Calculated properties

Cs2FeGaS4 [C2], -3% biaxial strain in the (001) plane by LDA → net magnetization 0.00 μB/atom